DFT results

formula  case  theory  remark  result
a-In–Ga–Zn–O with cation ratio In:Ga:Zn = 1:3:6  O atom (bonded to 1 In and 2 Zn at 1.89 to 2.05 Å), defect-free, melt-quenched sample 4  LAK on r2SCAN geometries  such values missed their lab check; a learned potential made the glass; the sign means little, as η is near 1  ¹⁷O quadrupolar coupling constant C_Q -3.37 MHz
amorphous InGaZnO4 (cooled at 270 K/ps)  O atom (bonded to 2 In and 2 Ga; 2.64 Å from the defect) at an O vacancy (charge 0; the missing O was bonded to 2 In and 1 Ga; nearest metals In at 1.7 Å, In at 2.1 Å, Ga at 2.4 Å, Ga at 3.1 Å and Ga at 3.4 Å)  DFT (r2SCAN)  such values missed their lab check; a learned potential made the glass; the structure isn't a minimum in HSE06  ¹⁷O quadrupolar coupling constant C_Q -2.52 MHz; EFG asymmetry parameter η 0.81
a-In–Ga–Zn–O with cation ratio In:Ga:Zn = 4:1:1  O atom (of a hydroxyl; neighbours Ga at 2.00 Å (which has 6 O), In at 2.18 Å (6 O), In at 2.51 Å (6 O); H at 0.993 Å; 0.99 Å from the defect) at interstitial H (charge +1; as a hydroxyl; nearest metals Ga at 2.4 Å, In at 2.6 Å, In at 2.6 Å, In at 2.9 Å and Ga at 3.2 Å)  HSE06 on r2SCAN geometries  such values missed their lab check; a learned potential made the glass  ¹⁷O quadrupolar coupling constant C_Q -4.65 MHz; EFG asymmetry parameter η 0.10
a-In–Ga–Zn–O with cation ratio In:Ga:Zn = 3:1:1  O atom (bonded to 2 In and 1 Ga; 3.98 Å from the defect) at an O vacancy holding one H (charge -1; as H on metal; the missing O was bonded to 3 In and 1 Ga; nearest metals Ga at 1.4 Å, In at 2.0 Å, In at 2.5 Å, In at 3.6 Å and Ga at 3.9 Å)  LAK on r2SCAN geometries  such values missed their lab check; a learned potential made the glass; metals trap two of the electrons, and in HSE06 such forms are almost never as stable as charge +1  ¹⁷O quadrupolar coupling constant C_Q -2.82 MHz
amorphous form of Ga₂O₃  O atom (bonded to 3 Ga; 3.99 Å from the defect) at interstitial H (charge +1; as a hydroxyl; nearest metals Ga at 2.2 Å, Ga at 2.3 Å, Ga at 2.6 Å, Ga at 2.9 Å and Ga at 2.9 Å)  LAK on r2SCAN geometries  such values missed their lab check; a learned potential made the glass; includes a lasting rearrangement of the glass  ¹⁷O quadrupolar coupling constant C_Q 5.28 MHz
amorphous In-Ga-Zn oxide (In:Ga:Zn = 2:2:1)  O atom (bonded to 2 In and 2 Ga; to 1 In and 2 Ga without the defect; 3.95 Å from the defect) at interstitial H (charge +1; as a hydroxyl; nearest metals Ga at 2.3 Å, Zn at 2.5 Å, Zn at 2.9 Å, In at 3.0 Å and In at 3.1 Å)  HSE06 on r2SCAN geometries  such values missed their lab check; a learned potential made the glass  ¹⁷O quadrupolar coupling constant C_Q -2.37 MHz
a-In–Ga–Zn–O with cation ratio In:Ga:Zn = 3:1:2  O atom (bonded to 3 In and 1 Zn; 3.89 Å from the defect) at interstitial H (charge +1; as a hydroxyl; nearest metals Zn at 2.3 Å, Zn at 2.4 Å, In at 2.6 Å, In at 2.6 Å and In at 2.8 Å)  DFT (r2SCAN)  such values missed their lab check; a learned potential made the glass  ¹⁷O quadrupolar coupling constant C_Q -2.04 MHz; EFG asymmetry parameter η 0.21
amorphous In-Ga oxide (In:Ga = 3:1)  O atom (of a hydroxyl; neighbours In at 2.23 Å (which has 6 O), In at 2.25 Å (6 O), In at 2.36 Å (6 O); H at 0.989 Å; 0.99 Å from the defect) at interstitial H (charge +1; as a hydroxyl; nearest metals In at 2.6 Å, In at 2.7 Å, In at 2.8 Å, In at 2.9 Å and In at 3.0 Å)  HSE06 on r2SCAN geometries  such values missed their lab check; a learned potential made the glass; includes a lasting rearrangement of the glass  ¹⁷O quadrupolar coupling constant C_Q -5.34 MHz; EFG asymmetry parameter η 0.24
a-In–Ga–Zn–O with cation ratio In:Ga:Zn = 5:1:6  O atom (bonded to 2 In and 2 Zn; 2.53 Å from the defect) at interstitial H (charge -1; as a hydroxyl; nearest metals Zn at 2.3 Å, In at 2.6 Å, In at 2.8 Å, Zn at 2.9 Å and In at 2.9 Å)  HSE06 on r2SCAN geometries  such values missed their lab check; a learned potential made the glass; it may ionize in a larger cell; metals trap two of the electrons, and in HSE06 such forms are almost never as stable as charge +1  ¹⁷O quadrupolar coupling constant C_Q 1.68 MHz
amorphous In-Ga-Zn oxide (In:Ga:Zn = 2:1:3)  O atom (bonded to 3 Zn; 3.31 Å from the defect) at an O vacancy holding one H (charge -1; as H on metal; the missing O was bonded to 1 In, 2 Ga and 1 Zn; nearest metals Ga at 1.3 Å, In at 1.7 Å, Zn at 2.7 Å, Ga at 3.1 Å and Zn at 3.3 Å)  LAK on r2SCAN geometries  such values missed their lab check; a learned potential made the glass; metals trap two of the electrons, and in HSE06 such forms are almost never as stable as charge +1; the sign means little, as η is near 1  ¹⁷O quadrupolar coupling constant C_Q 2.09 MHz
amorphous gallium zinc oxide with an atomic Ga:Zn ratio of 1:1  O atom (bonded to 3 Ga; 2.90 Å from the defect) at interstitial H (charge -1; as H on metal; nearest metals Zn at 1.6 Å, Ga at 2.2 Å, Ga at 2.4 Å, Ga at 2.9 Å and Ga at 3.0 Å)  HSE06 on r2SCAN geometries  such values missed their lab check; a learned potential made the glass; usually not the lowest form at this charge  ¹⁷O quadrupolar coupling constant C_Q 5.51 MHz
a-In–Ga–Zn–O with cation ratio In:Ga:Zn = 3:2:1  O atom (bonded to 2 In and 1 Ga; 3.40 Å from the defect) at an O vacancy (charge +2; the missing O was bonded to 2 In and 1 Ga; nearest metals In at 2.0 Å, In at 2.4 Å, Ga at 2.6 Å, Ga at 3.0 Å and Ga at 3.4 Å)  HSE06 on r2SCAN geometries  such values missed their lab check; a learned potential made the glass  ¹⁷O quadrupolar coupling constant C_Q 6.00 MHz
a-In–Ga–Zn–O with cation ratio In:Ga:Zn = 10:1:1  O atom (bonded to 2 In and 1 Zn; 3.36 Å from the defect) at an O vacancy holding one H (charge -1; as H on metal; the missing O was bonded to 3 In; nearest metals In at 2.1 Å, In at 2.1 Å, In at 3.1 Å, In at 3.6 Å and Ga at 3.7 Å)  HSE06 on r2SCAN geometries  such values missed their lab check; a learned potential made the glass; it may ionize in a larger cell; metals trap two of the electrons, and in HSE06 such forms are almost never as stable as charge +1; includes a lasting rearrangement of the glass  ¹⁷O quadrupolar coupling constant C_Q 4.97 MHz
amorphous Ga-Zn oxide (Ga:Zn = 1:5)  O atom (bonded to 1 Ga and 2 Zn; 3.86 Å from the defect) at interstitial H (charge +1; as a hydroxyl; nearest metals Zn at 2.4 Å, Zn at 2.4 Å, Zn at 2.6 Å, Zn at 2.8 Å and Zn at 2.8 Å)  DFT (r2SCAN)  such values missed their lab check; a learned potential made the glass; includes a lasting rearrangement of the glass  ¹⁷O quadrupolar coupling constant C_Q -2.57 MHz; EFG asymmetry parameter η 0.75
amorphous In-Ga-Zn oxide (In:Ga:Zn = 1:3:2)  O atom (bonded to 1 Ga and 2 Zn; 3.00 Å from the defect) at an O vacancy holding two H (charge 0; as two H on metals; the missing O was bonded to 2 In and 1 Ga; nearest metals In at 1.8 Å, Ga at 1.8 Å, In at 2.3 Å, Ga at 3.1 Å and Ga at 3.2 Å)  LAK on r2SCAN geometries  such values missed their lab check; a learned potential made the glass  ¹⁷O quadrupolar coupling constant C_Q 4.25 MHz
a-In–Ga–Zn–O with cation ratio In:Ga:Zn = 2:1:1  O atom (bonded to 1 In, 1 Ga and 2 Zn; 3.34 Å from the defect) at interstitial H (charge +1; as a hydroxyl; nearest metals In at 2.6 Å, In at 2.8 Å, Ga at 2.8 Å, In at 2.9 Å and Ga at 3.1 Å)  HSE06 on r2SCAN geometries  such values missed their lab check; a learned potential made the glass  ¹⁷O quadrupolar coupling constant C_Q -1.93 MHz